Simulation summary

the gas-phase ion-pair formation e⁻ + S(NHMe)(NEtMe) → S(NEtMe)⁻ + NHMe⁺ (rearranged) + e⁻ by r2SCAN-D4//ωB97X-D3(BJ) (remark: not checked against measurements) → thermochemical threshold energy at 0 K 7.07 eV
amorphous In-Ga-Zn-O (In:Ga:Zn = 3:2:1), In atom (neighbours O at 2.13, 2.15, 2.16, 2.20 and 2.22 Å; H at 1.88 Å; nearest metal Ga at 3.08 Å; 1.88 Å from the defect) at an O vacancy holding two H (charge +2; as one H on metal and a hydroxyl; the missing O was bonded to 2 In and 1 Ga; nearest metals In at 2.0 Å, In at 2.1 Å, Ga at 2.8 Å, Ga at 3.0 Å and Ga at 3.4 Å) by LAK on r2SCAN geometries (remark: such values missed their lab check, which had only other elements; a learned potential made the glass; the sign means little, as η is near 1) → quadrupole coupling C_Q of ¹¹⁵In 113 MHz, field-gradient asymmetry η 0.92
the aqueous oxidation of the Si-H bond of SiH2(SiH3)-H (a cluster model of silicon) by H2O2 with F⁻, 3 further explicit waters, etchant at 1 mol/L, its parts already together, multistep oxidation by PBE0-D3(BJ)/SMD//B3LYP-D4 (remark: this method missed its lab check) → Gibbs energy barrier at 25 °C (largest rise from the reactants or any minimum reached first) 110.3 kJ/mol, log10 of the Eyring rate per bond in s⁻¹ (25 °C, 1 mol/L of preassociated etchant) -6.5
planar-constrained hexagonal h-GaN with 8.33% of the cations replaced by Mg and 8.33% by Ti, clamped to the wurtzite phase's (0001) plane at -2% biaxial strain, one quasi-random Ga40Mg4Ti4N48 cell by LDA (remark: not checked against measurements) → lattice constant a 3.115 Å, lattice constant c 5.091 Å
Ru-doped Σ5 (001) twist grain boundary of bcc Mo, substituting for Mo, 2.01 solute atoms per nm² by r2SCAN + Landauer transport (remark: this method missed its lab check on pure metals' clean boundaries; may not be converged) → specific resistance added to the clean boundary's 0.080 fΩ m², specific resistance 1.20 fΩ m², mean electron reflection probability 59.7 %, Landauer conductance per area 0.4981 ×10¹⁵ S/m²
cubic BAs, Hᵢ-C_As complex, charge 0, C3v symmetry, local vibrational mode: the highest of 9, mainly a stretch of C-H by PBEsol at r2SCAN's lattice (remark: rough, as the stretch pulls hard on its neighbours) → harmonic wavenumber (64-site cell, one k-point) 1875 cm-1
NH₂NH adsorbed on the (211) face of iridium after preadsorption of 1.6 C5H4CH3 groups per nm², 1.82 nm² cell by rev-vdW-DF2 (remark: this method missed its lab check on clean surfaces) → formation energy (against NH3(g) and H2(g)) 0.34 eV
TiN(111), with a full layer of NH in the places of the next N, Ti atom (in I3Ti; bonded to 3 I, and to 3 N of the surface) of the adsorbed product of the step N-H* + TiI4 → N-TiI3* + HI, coverage 1.08 per nm² by PBEsol ΔSCF on r2SCAN+rVV10 geometries (remark: not checked against measurements; an idealized termination; the product may have lower forms; less sure for a transition metal in a compound) → core-level Ti 2p3/2 binding-energy shift (relative to Ti bonded to 4 I in gaseous titanium tetraiodide, after adding the adsorbate-free surface's work function) -4.97 eV